Calculated properties

Formula & Space group & Functional & Remark & Magnetic moment [μB/atom] \\
\hline
Hf2MoRe3 & Amm2, no. 38 & DFT (r2SCAN) & - & 0.00 \\
Cs2MgSn2Sb4 & Ibam, no. 72 & DFT (PBE) & - & 0.00 \\
iron aluminate & I41/amd, no. 141 & r2SCAN+rVV10 & - & 0.00 \\
CeBiSe2F2 & R-3m, no. 166 & r2SCAN+rVV10 & the magnetic order is undecided & 0.17 \\
CsBaSb & P4/nmm, no. 129 & r2SCAN+rVV10 & - & 0.00 \\
CaPt(CN)2 & Amm2, no. 38 & DFT (r2SCAN) & - & 0.00 \\
YTaVB6 & P6mm, no. 183 & DFT (PBE) & - & 0.00 \\
double perovskite Ca2NiWO6 & - & DFT (PBE) & - & 0.00 \\